Q: What does HSE06 hybrid DFT give for CuCdAlTe3 (No. 8) (temperature: 300)?
A: The lattice thermal conductivity in its best direction at 300 K by the Boltzmann equation in HSE06 is 5.81 W/(m K), the mean lattice thermal conductivity with one isotope of each element at 300 K by the Boltzmann equation in HSE06 is 5.22 W/(m K), the share of the heat-carrying phonons' scattering that is by four-phonon collisions at 300 K by the Boltzmann equation in HSE06 is 16.0 %, the free path beyond which half of the heat is carried at 300 K by the Boltzmann equation in HSE06 is 135.0 nm, the lattice thermal conductivity along a at 300 K by the Boltzmann equation in HSE06 is 4.76 W/(m K) and the lattice thermal conductivity along b at 300 K by the Boltzmann equation in HSE06 is 5.81 W/(m K).

Task: estimate the HSE06 hybrid DFT result for CaGa4O7 (No. 15) (temperature: 300).
Answer: lattice thermal conductivity in its best direction at 300 K by the Boltzmann equation in HSE06 11.00 W/(m K), mean lattice thermal conductivity with one isotope of each element at 300 K by the Boltzmann equation in HSE06 8.50 W/(m K), share of the heat-carrying phonons' scattering that is by four-phonon collisions at 300 K by the Boltzmann equation in HSE06 7.2 %, free path beyond which half of the heat is carried at 300 K by the Boltzmann equation in HSE06 48.4 nm, lattice thermal conductivity along a at 300 K by the Boltzmann equation in HSE06 7.21 W/(m K) and lattice thermal conductivity along b at 300 K by the Boltzmann equation in HSE06 7.12 W/(m K)